## NH2 adsorbed on Ru(0001), with a quarter layer of O in hcp hollows (2×2), coverage 0.99 per nm², intact
r²SCAN+rVV10 results
Q_Bader(adsorbate), net: -0.30 e
ΔΦ: -0.42 eV
magnitude of the net Hirshfeld spin moment on the adsorbate: 0.00 Bohr magnetons

## H loss from cyclo[CH2CHCHCH2CHCHCHCH]* to the surface, giving cyclo[CH2CHCHCHCHCHCHCH]* + H*, on Cu(111)
harmonic transition-state theory on optB88-vdW//rev-vdW-DF2 results
remark: the same calculation in rev-vdW-DF2 missed its lab check on barriers
200 °C forward rate constant, log10(k/s⁻¹): 7.8
300 °C forward rate constant, log10(k/s⁻¹): 8.9
400 °C forward rate constant, log10(k/s⁻¹): 9.6
log10 of the reverse rate constant in s⁻¹ at 300 °C, per site at unit coverages: 6.9
log10 of the reactive sticking coefficient at 300 °C: -2.2

## reduced-density amorphous InGaZnO4 (ρ = 5.24 g cm⁻³), Ga atom (bonded to 4 O; 2.99 Å from the defect) at interstitial H (charge -1; as a hydroxyl; nearest metals Zn at 2.5 Å, In at 2.7 Å, Zn at 2.7 Å, Ga at 3.0 Å and Zn at 3.2 Å)
r2SCAN meta-GGA results
remark: such values missed their lab check; a learned potential made the glass; metals trap two of the electrons, and in HSE06 such forms are almost never as stable as charge +1; includes a lasting rearrangement of the glass
⁷¹Ga quadrupolar coupling constant C_Q: 25.5 MHz
electric-field-gradient (EFG) asymmetry η: 0.30

## amorphous organosilicate dielectric (SiCOH) containing one -CH3 group per silicon atom (simulated as Si22C22O33H66), reaction Si-O + H2 → Si-H + H-O of one molecule with one Si-O bond, once the molecule has reacted with one 1.64 Å bond chosen for a low TS, where the attacked Si had bonds to 2 O and 2 C, and the leaving O to 2 Si with a bond angle of 137°
r²SCAN+rVV10 results
remark: the glass is a bond-switching model
d(Si–O) between the attacked and leaving atoms: 3.27 Å
Si(attacked)–H(attacking, from the molecule) distance: 1.48 Å
r(attacking H···transferred H): 2.47 Å
r(leaving O···transferred H): 0.98 Å

## bare TiSi2 (C54) (001), reaction SiMe3(NMe2) → SiMe3* + NMe2* (with further changes of bonds; SiMe3(NMe2) = (dimethylamino)trimethylsilane), in-plane cell area 1.57 nm²
r²SCAN+rVV10 results
remark: this method missed its lab check on barriers; the slab has a lower form
energy of the transition state with respect to the separated reactants: -0.10 eV

## H adsorbed on clean NiAl(110), coverage 26.0 nm⁻², reaction 1/2 H2(g) → H(surface), 0.92 nm² slab cell
r²SCAN+rVV10 results
remark: this method missed its lab check; a rebuilt layer, which a real surface needn't reach
average reaction energy from zero to this coverage: -0.04 eV
mean ΔE_rxn from 17.3 nm⁻² up to this coverage: 0.32 eV

## Hf0.5Zr0.5O2 (Pca2₁) doped with Ce at 12.5% of the cation sublattice, (111) film, biaxial strain ε = -2%, one quasi-random cation arrangement in a Hf14Zr14Ce4O64 cell
r²SCAN+rVV10 results
CN_eff(O): 3.4
average bond length l_av of O: 2.140 Å

## the Σ19 (32-50)[0001] symmetric tilt grain boundary in hcp Hf
GGA-PBEsol results
remark: not checked against measurements; the work of separation may be too high; may not be converged; may depend on the cell's size
W_sep: 3.66 J/m^2

## surface reaction CHNH2* → CNH2* + H* on the Si-terminated MnP-type RhSi(011) surface (axes b < a < c)
harmonic transition-state theory on optB88-vdW//rev-vdW-DF2 results
remark: the same calculation in rev-vdW-DF2 missed its lab check on barriers
200 °C forward rate constant, log10(k/s⁻¹): -1.6
300 °C forward rate constant, log10(k/s⁻¹): 0.9
400 °C forward rate constant, log10(k/s⁻¹): 2.6
log10 of the reverse rate constant in s⁻¹ at 300 °C, per site at unit coverages: 5.2

## C vacancy close to the SiO2/4H-SiC interface, SiO2 covering both polar faces of the 4H-SiC, 5.8 Å from interface 2 toward the 4H-SiC bulk, C face (000-1) of 4H-SiC in contact with SiO2, Si-coordinated site, CN = 4
TASK results
remark: one site in one model; the same calculation in HSE06 missed its lab check
effective Hubbard correlation energy U of the defect at charge +1: 0.13 eV
effective Hubbard correlation energy U of the defect at charge 0: 0.94 eV
effective Hubbard correlation energy U of the defect at charge -1: -0.11 eV

## zinc-blende SiGe (F-43m, #216), C interstitial (C_i), an ordered alloy, charge -1, spin 1/2, about Cs symmetry, nucleus: C with 2 Si at 1.78 Å and 1 Ge at 1.88 Å, part of the defect, 1.88 Å from the atom with the most spin
HSE06 hybrid DFT results
spin-up minus spin-down electron count in the atom's Voronoi cell: 0.017 electrons
integrated s spin density inside the atomic PAW sphere: 0.001 electrons
p-orbital spin population in the atom's PAW sphere: 0.006 electrons

## m-HfO2, W interstitial (W_i), charge -1, spin 1/2, about C1 symmetry, nucleus: O with 1 W at 2.11 Å and 3 Hf at 2.11 to 2.17 Å, 2.11 Å from the atom with the most spin
PBEsol on HSE06 geometries results
¹⁷O isotropic hyperfine coupling constant: -1.51 MHz
A_dip(¹⁷O) (A∥ = A_iso + 2A_dip): -6.45 MHz
nuclear quadrupole coupling constant of ¹⁷O: -2.29 MHz
spin-up minus spin-down electron count in the atom's Voronoi cell: 0.055 electrons